Simulation summary

Crystal & Space group & System & Method & Mean atomic volume [Å3/atom] \\
\hline
CoMnV$_2$As$_2$ & R3m, no. 160 & -3% biaxial strain in the (11-20) plane & PET-OMat-S (machine-learned potential) & 13.6 \\
Ge$_2$ZrTiO$_6$ & I4mm, no. 107 & - & MACE-MPA-0 (machine-learned potential) & 14.2 \\